Formula  Symmetry  Functional  Result
TlRbBr4  Pnna  r2SCAN+rVV10  n(Rb 4p) per atom summed over filled states 6.0; VBM-referenced center of mass of the occupied Rb 4p partial DOS -8.84 eV; n(Tl 6s) per atom summed over filled states 1.1; VBM-referenced center of mass of the occupied Tl 6s partial DOS -5.58 eV; n(Tl 6p) per atom summed over filled states 1.4; n(Br 4p) per atom summed over filled states 5.4
ordered Cs0.5Rb1.5AgSb  Pm  r2SCAN+rVV10  n(Sb 5s) per atom summed over filled states 1.7; VBM-referenced center of mass of the occupied Sb 5s partial DOS -8.03 eV; n(Sb 5p) per atom summed over filled states 4.5; VBM-referenced center of mass of the occupied Sb 5p partial DOS -0.81 eV
C26H36CoN2O14  P-1  r2SCAN+rVV10  n(N 2p) per atom summed over filled states 3.3; VBM-referenced center of mass of the occupied N 2p partial DOS -4.62 eV; n(H 1s) per atom summed over filled states 0.5; VBM-referenced center of mass of the occupied H 1s partial DOS -7.37 eV; n(Co 3d) per atom summed over filled states 7.2; VBM-referenced center of mass of the occupied Co 3d partial DOS -1.70 eV
K2Np3O14Se2  P-1  r2SCAN+U  n(Se 4p) per atom summed over filled states 2.1; VBM-referenced center of mass of the occupied Se 4p partial DOS -4.84 eV; n(O 2p) per atom summed over filled states 4.6; VBM-referenced center of mass of the occupied O 2p partial DOS -2.54 eV
Ir5Sc4Ca  P4/mmm  r2SCAN meta-GGA  n(Sc 3d) per atom summed over filled states 1.9; occupied Sc 3d band center relative to the Fermi level -2.74 eV; n(Ir 5d) per atom summed over filled states 8.2; occupied Ir 5d band center relative to the Fermi level -2.64 eV
InTi6C  R-3  r2SCAN meta-GGA  n(C 2p) per atom summed over filled states 3.4; occupied C 2p band center relative to the Fermi level -3.79 eV
Ba2PdGe3  Fmmm  r2SCAN meta-GGA  n(Ge 4p) per atom summed over filled states 3.2; occupied Ge 4p band center relative to the Fermi level -2.34 eV
CuBe2F6  C2/c  r2SCAN+U  n(Cu 3d) per atom summed over filled states 9.1; VBM-referenced center of mass of the occupied Cu 3d partial DOS -2.56 eV; n(F 2p) per atom summed over filled states 5.6; VBM-referenced center of mass of the occupied F 2p partial DOS -2.95 eV
Rb2CsBO3  Pmmn  r2SCAN meta-GGA  n(O 2p) per atom summed over filled states 5.2; VBM-referenced center of mass of the occupied O 2p partial DOS -2.04 eV
Na2Pb3ThS6  C2/m  r2SCAN+rVV10  n(Pb 6s) per atom summed over filled states 2.0; VBM-referenced center of mass of the occupied Pb 6s partial DOS -6.72 eV; n(Pb 6p) per atom summed over filled states 1.5; n(Th 6d) per atom summed over filled states 2.3; n(Th 5f) per atom summed over filled states 0.7; VBM-referenced center of mass of the occupied Th 5f partial DOS -1.53 eV
Y3Ni4Si4  Immm  r2SCAN meta-GGA  n(Y 4d) per atom summed over filled states 2.1; occupied Y 4d band center relative to the Fermi level -2.61 eV; n(Ni 3d) per atom summed over filled states 8.9; occupied Ni 3d band center relative to the Fermi level -2.16 eV; n(Si 3p) per atom summed over filled states 3.1; occupied Si 3p band center relative to the Fermi level -3.16 eV
GaZn4Ni15  P4/mmm  r2SCAN meta-GGA  n(Ni 3d) per atom summed over filled states 8.9; occupied Ni 3d band center relative to the Fermi level -1.89 eV; n(Zn 3d) per atom summed over filled states 10; occupied Zn 3d band center relative to the Fermi level -7.26 eV; n(Ga 4s) per atom summed over filled states 1.3; occupied Ga 4s band center relative to the Fermi level -7.56 eV
Ag2Mg6Ba  P4/mmm  r2SCAN meta-GGA  n(Ba 5p) per atom summed over filled states 6.0; occupied Ba 5p band center relative to the Fermi level -13.82 eV; n(Ag 4d) per atom summed over filled states 9.9; occupied Ag 4d band center relative to the Fermi level -5.05 eV
NiPt(CN)6  Fm-3m  r2SCAN meta-GGA  n(Ni 3d) per atom summed over filled states 8.2; VBM-referenced center of mass of the occupied Ni 3d partial DOS -1.09 eV; n(Pt 5d) per atom summed over filled states 8.2; VBM-referenced center of mass of the occupied Pt 5d partial DOS -5.49 eV; n(C 2p) per atom summed over filled states 2.5; VBM-referenced center of mass of the occupied C 2p partial DOS -3.57 eV
Yb2BaSe4  Pnma  r2SCAN+rVV10  n(Ba 5p) per atom summed over filled states 6.0; occupied Ba 5p band center relative to the Fermi level -12.24 eV; n(Yb 5d) per atom summed over filled states 1.9; n(Yb 4f) per atom summed over filled states 13.3; occupied Yb 4f band center relative to the Fermi level -1.46 eV; n(Se 4p) per atom summed over filled states 4.8
C24H12Br2F8N6O2  P-1  r2SCAN+rVV10  n(C 2p) per atom summed over filled states 2.6; VBM-referenced center of mass of the occupied C 2p partial DOS -5.62 eV; n(H 1s) per atom summed over filled states 0.6; VBM-referenced center of mass of the occupied H 1s partial DOS -6.27 eV; n(O 2p) per atom summed over filled states 4.5; VBM-referenced center of mass of the occupied O 2p partial DOS -4.26 eV
CuPd6La2  C2/m  r2SCAN meta-GGA  n(Cu 3d) per atom summed over filled states 9.7; occupied Cu 3d band center relative to the Fermi level -2.42 eV
Ga4Co9Ce  I4/mcm  r2SCAN meta-GGA  n(Ga 4s) per atom summed over filled states 1.2; occupied Ga 4s band center relative to the Fermi level -7.30 eV; n(Ga 4p) per atom summed over filled states 2.5; occupied Ga 4p band center relative to the Fermi level -3.66 eV
In3AgRh2Mg3  P-62m  r2SCAN meta-GGA  n(Rh 4d) per atom summed over filled states 8.6; occupied Rh 4d band center relative to the Fermi level -2.13 eV; n(Ag 4d) per atom summed over filled states 9.8; occupied Ag 4d band center relative to the Fermi level -5.73 eV; n(In 5s) per atom summed over filled states 1.3; occupied In 5s band center relative to the Fermi level -6.07 eV
Cm2SCl4  C2/c  r2SCAN meta-GGA  Cm 6d orbital occupancy per atom 1.7; Cm 5f orbital occupancy per atom 7.1; ε_5f − E_VBM (Cm, occupied states) -1.97 eV; n(S 3p) per atom summed over filled states 4.6; VBM-referenced center of mass of the occupied S 3p partial DOS -1.04 eV; n(Cl 3p) per atom summed over filled states 5.4
MnEu3O6  R-3  r2SCAN+U  n(Eu 5d) per atom summed over filled states 1.1; occupied Eu 5d band center relative to the Fermi level -3.97 eV; n(Eu 4f) per atom summed over filled states 6.4; occupied Eu 4f band center relative to the Fermi level -0.89 eV; n(Mn 3d) per atom summed over filled states 4.8; occupied Mn 3d band center relative to the Fermi level -5.20 eV
C4H15N9O12  P-1  r2SCAN+rVV10  n(C 2p) per atom summed over filled states 2.5; VBM-referenced center of mass of the occupied C 2p partial DOS -5.53 eV; n(H 1s) per atom summed over filled states 0.5; VBM-referenced center of mass of the occupied H 1s partial DOS -7.70 eV; n(O 2p) per atom summed over filled states 4.5; VBM-referenced center of mass of the occupied O 2p partial DOS -3.81 eV
InTiCu2  P6_3/mmc  r2SCAN meta-GGA  n(Cu 3d) per atom summed over filled states 9.7; occupied Cu 3d band center relative to the Fermi level -3.59 eV; n(Ti 3d) per atom summed over filled states 2.9; occupied Ti 3d band center relative to the Fermi level -1.74 eV; n(In 5s) per atom summed over filled states 1.2; occupied In 5s band center relative to the Fermi level -6.51 eV
LaAu3Te3  R-3  r2SCAN+rVV10  n(Te 5s) per atom summed over filled states 1.8; occupied Te 5s band center relative to the Fermi level -11.93 eV; n(Te 5p) per atom summed over filled states 4.5; occupied Te 5p band center relative to the Fermi level -3.40 eV
Pa2RbCs2O7  I4/mmm  r2SCAN meta-GGA  n(Cs 5p) per atom summed over filled states 5.9; occupied Cs 5p band center relative to the Fermi level -6.86 eV; n(Rb 4p) per atom summed over filled states 5.9; occupied Rb 4p band center relative to the Fermi level -8.99 eV; n(Pa 6d) per atom summed over filled states 1.7; occupied Pa 6d band center relative to the Fermi level -2.58 eV
TbRu2Ge2  I4/mmm  r2SCAN meta-GGA  n(Tb 5d) per atom summed over filled states 1.9; occupied Tb 5d band center relative to the Fermi level -2.66 eV; n(Ru 4d) per atom summed over filled states 7.5; occupied Ru 4d band center relative to the Fermi level -2.24 eV; n(Ge 4s) per atom summed over filled states 1.3; occupied Ge 4s band center relative to the Fermi level -9.34 eV
C11H15LaO10  P-1  r2SCAN+rVV10  n(C 2p) per atom summed over filled states 2.5; VBM-referenced center of mass of the occupied C 2p partial DOS -5.22 eV; n(O 2p) per atom summed over filled states 4.7; VBM-referenced center of mass of the occupied O 2p partial DOS -4.10 eV
ordered MnCo2Ga0.5Al0.5  P4/mmm  r2SCAN meta-GGA  n(Ga 4p) per atom summed over filled states 2.7; occupied Ga 4p band center relative to the Fermi level -3.63 eV; n(Al 3p) per atom summed over filled states 2.6; occupied Al 3p band center relative to the Fermi level -3.50 eV
Zn3AuIr2Y3  P-62m  r2SCAN meta-GGA  n(Y 4d) per atom summed over filled states 2.3; occupied Y 4d band center relative to the Fermi level -2.73 eV; n(Ir 5d) per atom summed over filled states 8.3; occupied Ir 5d band center relative to the Fermi level -2.51 eV; n(Au 5d) per atom summed over filled states 9.7; occupied Au 5d band center relative to the Fermi level -5.23 eV
TiLiRbTe3  P2_1/m  r2SCAN+rVV10  n(Te 5p) per atom summed over filled states 4.8; VBM-referenced center of mass of the occupied Te 5p partial DOS -2.38 eV
C10H12O4S  P21  r2SCAN+rVV10  n(S 3p) per atom summed over filled states 1.7; VBM-referenced center of mass of the occupied S 3p partial DOS -6.33 eV
C12H11NO4  P-1  r2SCAN+rVV10  n(N 2p) per atom summed over filled states 3.1; VBM-referenced center of mass of the occupied N 2p partial DOS -5.46 eV